Simulation summary

Q: What does r²SCAN give for an O atom (bonded to 3 In at 2.06 to 2.15 Å) in amorphous In-Zn oxide (In:Zn = 5:1) (defect-free, quenched sample 7) (remark: such values missed their lab check; a learned potential made the glass)?
A: The ¹⁷O C_Q is 5.26 MHz and the asymmetry parameter of the nuclear quadrupole interaction is 0.47.

Q: What does HSE06 on r²SCAN geometries give for an O atom (bonded to 1 In and 2 Ga; 3.28 Å from the defect) at an O vacancy holding one H (charge -1; as H on metal; the missing O was bonded to 1 In and 2 Ga; nearest metals Ga at 1.7 Å, Ga at 1.9 Å, In at 2.2 Å, In at 3.2 Å and Ga at 3.5 Å) in amorphous InGaO_x (In/Ga = 1/2) (remark: such values missed their lab check; a learned potential made the glass; the structure isn't a minimum in HSE06; metals trap two of the electrons, and in HSE06 such forms are almost never as stable as charge +1; the sign means little, as η is near 1)?
A: The ¹⁷O C_Q is 4.12 MHz.

Q: What does r²SCAN give for an O atom (bonded to 3 Ga at 1.82 to 1.89 Å) in amorphous InGaO_x (In/Ga = 1/5) (melt-quench model no. 6, without defects) (remark: such values missed their lab check; a learned potential made the glass)?
A: The ¹⁷O C_Q is 5.20 MHz and the asymmetry parameter of the nuclear quadrupole interaction is 0.59.

Q: What does HSE06 on r²SCAN geometries give for an O atom (bonded to 2 In and 1 Ga at 1.82 to 2.17 Å) in amorphous InGaO_x (In/Ga = 2/1) (melt-quench model no. 8, without defects) (remark: such values missed their lab check; a learned potential made the glass)?
A: The ¹⁷O C_Q is 3.50 MHz.